Computed values

[rev-vdW-DF2] hydroxylated α-cristobalite SiO₂(101) (single silanols, 4.9 OH/nm²), band of the rock of CH3 bonded to C (mixed with the Si-O stretch of O bonded to Mo and Si; Mo-O stretch of O bonded to Mo and Si; the lower in wavenumber of 2 such; one mode per cell) at the reacting site after the step O-MoCl4* + AlEt3 → O-MoEtCl3* + AlEt2Cl (earlier: MoCl5 binds at O-H and loses Cl as HCl), 1.6 nm² cell (remark: such values missed their lab check in r2SCAN+rVV10; the product may have lower forms): harmonic wavenumber = 889 cm-1
[PBEsol on rescaled r2SCAN geometries] Ta2Si (I4/mcm), free-standing 0.98 nm diameter [001] nanowire, 24 atoms per repeat, as Ta16Si8, 300 K, current along the wire (remark: not checked against measurements; partly reconstructed from the ideal cut; functionals differ widely on its moments; another spin state competes): ballistic conductance = 2.99 G₀, ballistic conductance per cross-sectional area = 0.307 ×10¹⁵ S/m², ratio to the bulk's ballistic conductance per area = 0.612, ratio to the bulk's conductivity (at the same constant relaxation time) = 0.170, share of the ballistic conductance in the majority spin channel = 53 %
[HSE] Ga at the As site near the cation-terminated In₀.₅Ga₀.₅As(001) interface with Al₂O₃ on top, 8.0 Å into the In0.5Ga0.5As from interface 1, the upper cation-terminated (001) face of In0.5Ga0.5As against Al2O3, at a site bonded to 2 Ga + 2 In (remark: one site in one model; this method missed its lab check): isotropic Ga-69 hyperfine coupling of the atom with the most spin (charge state -1) = -4.8 MHz
[HSE06 ΔSCF on r2SCAN+rVV10 geometries] hydroxylated monoclinic HfO₂(1̄11) slab carrying 2.3 terminal OH groups, 2.3 bridging OH groups and 2.3 H₂O molecules per square nanometer of surface, surface Hf atom (bonded to 6 O, and to O of the adsorbate; 1.9 Å below the adsorbate-free surface's top heavy atom) beside intact adsorbed RuO4, coverage 0.76 per nm² (remark: its lab check passed, but had no case like this; a bond of the surface opens; less sure for a transition metal in a compound): core-level Hf 4f7/2 binding-energy shift (relative to the substrate's own line) = 0.13 eV